Crystal; Symmetry; System; Functional; Remark; Surface energy (at mid-range chemical potentials) [J/m²]
cobalt disilicide (CoSi₂); Fm-3m; (111) surface, outer planes as cut: Si/Si/Co/Si at depths of 0.0/1.5/2.3/3.1 Å; RPBE//rev-vdW-DF2; not checked against measurements; 1.71